DFT results

Within ωB97M-V//PBE0-D3(BJ), gaseous CoCp(CO)(py) (py: pyridine) (remark: a ground state's spin is unsure) is found to have a ground-state 2S+1 of 3. Within transition-state theory on r²SCAN+rVV10, MoO2Cl2 adsorbed on a full inhibitor layer of pyridine (bound by pyridine → pyridine*; 2.1 per nm²), less one molecule per cell, on amorphous SiO2 film surface with an areal OH density of 4.1/nm² (1.45 nm² slab cell, gas phase at 10 Pa) (remark: not checked against measurements; one patch of a glass that a learned potential made; the slab has a lower form; with estimated vibrations) is found to have a log10(equilibrium coverage) of the molecularly adsorbed species at 400 °C, as a fraction of sites and with reactions neglected of -6.0. (Li, Zr)-codoped w-GaN with Li on 4.17% and Zr on 8.33% of cation sites (stress-free, Ga42Zr4Li2N48 SQS supercell, one configuration, monodomain) was studied in LDA (remark: not checked against measurements), where its piezoelectric stress coefficient e33 equals 1.14 C m⁻², its piezoelectric stress coefficient e31 equals -0.51 C m⁻², its piezoelectric stress coefficient e15 equals -0.32 C m⁻² and its effective e31 of a clamped film equals -0.88 C m⁻². The etch reaction CuI(s) + HNMe2(g) → Cu(NMe2)(g) + HI(g) of periodic bulk crystal of CuI (F-43m) was studied in ωB97M-V//r²SCAN+rVV10 (remark: only r2SCAN+rVV10 has a lab check's verdict), where its overall reaction energy per removed atom equals 4.58 eV. Within r²SCAN-D4//ωB97X-D3(BJ), the unimolecular gas-phase decomposition of CoCl2(NH3) to CoCl2 + NH3 (remark: not checked against measurements) is found to have a 0 K bond dissociation energy of 1.09 eV. An O atom (bonded to 1 Ga and 3 Zn; 3.89 Å from the defect) at interstitial H (charge +1; as a hydroxyl; nearest metals Ga at 2.3 Å, Zn at 2.6 Å, Zn at 2.8 Å, Ga at 3.3 Å and In at 3.5 Å) in amorphous InGaZnO4 with a low mass density of 5.24 g cm⁻³ was studied in HSE06 on r²SCAN geometries (remark: such values missed their lab check; a learned potential made the glass), where its ¹⁷O NMR quadrupolar coupling parameter C_Q equals -2.22 MHz. Within RPBE, an O dangling bond (backed by one Si) near the interface of SiO2 on Si(001) (3.8 Å into the amorphous SiO2 from interface 1, total charge 0, reaction: O-H + H′2 → O-H′ + HH′) (remark: one path at one site in one model; the reactants have a lower arrangement; the same calculation in HSE06 missed its lab check) is found to have an EIS − [E(neutral passivated site) + E(H2, gas)] of 0.31 eV. Mg on Si's site in β-Si3N4 (P63/m) (charge -2, atom: Si with 4 N at 1.65 to 1.75 Å, 2.9 Å from the defect) was studied in HSE06 ΔSCF on r²SCAN geometries (remark: such values missed their lab check; the frozen core may make Si's shifts 10 to 20% too large), where its Si 2p core-level shift (CLS) referenced to the ideal bulk crystal equals -1.47 eV. the gas-phase reaction AlMe2(NHEt) → AlHMe2 + HN=CHMe was studied in transition-state theory on ωB97M(2)//PBE0-D3(BJ) (remark: not checked against measurements; the saddle lies below the separated products), where its log10 of the HPL rate constant k∞ in s⁻¹ at 200 °C equals -4.3, its log10 of the HPL rate constant k∞ in s⁻¹ at 300 °C equals -1.3 and its log10 of the HPL rate constant k∞ in s⁻¹ at 400 °C equals 0.9. The reaction RuO4 → RuO3* + O* at a full inhibitor layer of trimethylamine (bound by NMe3 → C3H8N* + ½ H2; 3.2 per nm²) on bare ruthenium(0001) (lateral cell area: 1.57 nm²) was studied in optB88-vdW//r²SCAN+rVV10 (remark: not checked against measurements; from a constrained structure, not a true saddle), where its transition-state energy relative to the separated reactants equals -3.91 eV and its increase in TS energy caused by the inhibitor, relative to the uninhibited surface, each at its best site equals 0.65 eV. gaseous TeH(OMe) (name: hydrido(methoxo)tellurium) was studied in PBE0-D3(BJ)//ωB97X-D3(BJ) (remark: not checked against measurements), where its IP_vert equals 8.58 eV, its AIE equals 8.26 eV, its EA (adiabatic) equals 0.83 eV and its vertical photodetachment energy of the anion equals 1.71 eV. Within PBEsol, the band of the Si-H stretch of SiH bonded to three Si (9 modes per cell) on Si(111) with 100% of its topmost atoms present as Si–H (one H each) (lateral cell size 1.2 nm²) is found to have an intensity-weighted centroid of the harmonic frequencies of 2094 1/cm. Within PBEsol, monoclinic HfO2 (hafnium oxide) (P2_1/c, monoclinic) (monoclinic baddeleyite phase, a < b < c, β = 100°, strained along the (100) normal, all other strain components zero) is found to have a true stress at 1.2% tensile strain of 4.17 GPa, a true stress at 3% tensile strain of 10.4 GPa, a true stress at 6% tensile strain of 20.5 GPa and a true stress at 9% tensile strain of 28.8 GPa. Within r2SCAN, Mo on C's site in 4H-SiC (P63mc) (4H polytype, hexagonal (h) C site, neutral, Mo relaxed off the site, like an interstitial beside a vacancy) is found to have a Mo off-site displacement Δr of 1.09 Å. Within harmonic transition-state theory on optB88-vdW//rev-vdW-DF2, the reaction Al(CH3CH(CH2)CH3)(Me-amd)* → Al(CH3CH(CH2)CH3)* + Me-amd* on Al/Sc-terminated Al3Sc(111) (Me-amd: N,N'-dimethylacetamidinate) (remark: the same calculation in rev-vdW-DF2 missed its lab check on barriers; DFT didn't follow the whole path) is found to have a log10 k_fwd (s⁻¹) at 200 °C of 7.4, a log10 k_fwd (s⁻¹) at 300 °C of 8.1, a log10 k_fwd (s⁻¹) at 400 °C of 8.6 and a log10(k_rev/s⁻¹) at 300 °C, per site at unit coverages of 9.5. Within r2SCAN, monoclinic (P21/c) HfO2 with La on 6.25% of the cation sites, Ce on 3.12% of the cation sites and compensating vacancies on 1.56% of the O sites (stress-free, one quasi-random Hf29La2CeO63 cell) (remark: not checked against measurements) is found to have a mean optical dielectric constant of 4.62.